Simulation summary

According to r2SCAN+rVV10, the (0 0 1) facet of lanthanum gold selenide (La<sub>5</sub>AuSe<sub>4</sub>) (Immm, no. 71) (terminated by a half layer of LaSe, with LaSe and LaAu beneath) has a work function of 2.48 eV.

At the DFT (r2SCAN) level, the (10-10) facet of barium strontium nickel germanide (BaSrNi<sub>4</sub>Ge<sub>2</sub>) (P-6m2, no. 187) (terminated by a half layer of BaNi<sub>2</sub>, with SrNi<sub>2</sub> beneath) shows a work function of 2.85 eV.

At the DFT (r2SCAN) level, the (1 0 0) facet of La<sub>2</sub>Pd<sub>4</sub>InGa<sub>3</sub> intermetallic (P-4m2, no. 115) (LaPd<sub>2</sub>Ga<sub>2</sub>-terminated, with LaPd<sub>2</sub>InGa beneath) shows a work function of 3.88 eV.

According to DFT (r2SCAN), the (10-14) surface of BaGaGe (P63/mmc) (ending in GaGe over GaGe and 4 Ba) has a work function of 3.11 eV.

According to DFT (r2SCAN), the (0 0 1) facet of La<sub>2</sub>Mg<sub>4</sub>PtAg intermetallic (Amm2, no. 38) (La-terminated, with 2 Mg and Pt beneath) has a work function of 2.64 eV.

At the DFT (r2SCAN) level, the (011) surface of TaNb11 (Immm) (ending in half a plane of Nb over Nb, Nb, Nb, Nb, Nb and Ta) shows a work function of 3.78 eV.

At the DFT (r2SCAN) level, the (1 0 0) facet of magnesium iridium silicide (Mg<sub>3</sub>Ir<sub>3</sub>Si<sub>8</sub>) (F-43m, no. 216) (terminated by a half layer of Mg, with 4 Si beneath) shows a work function of 4.48 eV.

According to DFT (r2SCAN), the (311) surface of AlTi7N8 (Fm-3m) (ending in half a plane of N over AlTi3) has a work function of 3.86 eV.

At the DFT (r2SCAN) level, the (1 0 0) facet of Fe<sub>3</sub>NiAl<sub>4</sub> intermetallic (P4/mmm, no. 123) (terminated by 4 Al, with Fe<sub>3</sub>Ni beneath) shows a work function of 3.98 eV.

At the DFT (r2SCAN) level, the (1 0 1) facet of tantalum iron silicide (Ta<sub>4</sub>Fe<sub>4</sub>Si<sub>7</sub>) (I4/mmm, no. 139) (terminated by 2 Fe, with TaSi<sub>3</sub> beneath) shows a work function of 4.35 eV.

According to DFT (r2SCAN), the (1 2 -1) facet of ordered Ge<sub>0.1875</sub>Si<sub>0.8125</sub> (P1, no. 1) (GeSi<sub>7</sub>-terminated, with Ge<sub>2</sub>Si<sub>6</sub> beneath) has a work function of 4.82 eV.

At the DFT (r2SCAN) level, the (1 0 1) facet of yttrium palladium oxide (YPd<sub>2</sub>O<sub>4</sub>) (I4<sub>1</sub>/a, no. 88) (O-terminated, with YO beneath) shows a work function of 5.00 eV.

At the DFT (r2SCAN) level, the (1 1 1) facet of SrBe<sub>13</sub> intermetallic (Fm-3c, no. 226) (terminated by 3 Be, with Sr beneath) shows a work function of 3.50 eV.

According to DFT (r2SCAN), the (21-34) facet of La<sub>6</sub>SbO<sub>12</sub> (R-3, no. 148) (terminated by 2 O, with La<sub>6</sub>SbO<sub>8</sub> beneath) has a work function of 4.88 eV.

According to DFT (r2SCAN), the (10-10) facet of Hf<sub>6</sub>PtAl<sub>2</sub> intermetallic (P-62m, no. 189) (Hf-terminated, with Al, Hf and Hf beneath) has a work function of 3.77 eV.

At the DFT (r2SCAN) level, the (1 0 0) facet of RuRh<sub>4</sub>Al<sub>5</sub> intermetallic (P4/mmm, no. 123) (terminated by Al (out of 5 Al), with RuRh<sub>4</sub> beneath) shows a work function of 4.22 eV.

According to DFT (r2SCAN), the (0 1 1) facet of yttrium palladium silicide (Y<sub>4</sub>Pd<sub>3</sub>Si) (Pmm2, no. 25) (Pd-terminated, with Pd and Y beneath) has a work function of 3.75 eV.

At the DFT (r2SCAN) level, the (10-11) surface of Ba4YMn3O12 (R-3m) (ending in Y over Ba) shows a work function of 1.63 eV.

According to r2SCAN+rVV10, the (1 1 0) facet of thorium monoantimonide (Fm-3m, no. 225) (terminated by a half layer of ThSb, with ThSb beneath) has a work function of 3.48 eV.

At the DFT (r2SCAN) level, the (1 1 0) facet of aluminum iridium oxide (AlIrO<sub>4</sub>) (Cmmm, no. 65) (terminated by a half layer of O, with O and Ir beneath) shows a work function of 6.94 eV.

At the r2SCAN+U level, the (0 0 1) facet of niobium molybdenum oxide (Nb<sub>9</sub>MoO<sub>25</sub>) (C2, no. 5) (O-terminated, with NbO and O beneath) shows a work function of 4.45 eV.

According to DFT (r2SCAN), the (100) surface of PtSnO4 (I41md) (ending in O over PtSnO2) has a work function of 6.85 eV.

At the DFT (r2SCAN) level, the (11-21) facet of LaNiZn intermetallic (P-62m, no. 189) (Zn-terminated, with Ni beneath) shows a work function of 3.47 eV.

At the DFT (r2SCAN) level, the (0 0 1) facet of zirconium gallium nitride (Zr<sub>3</sub>GaN) (Cmcm, no. 63) (ZrGa-terminated, with Zr beneath) shows a work function of 3.89 eV.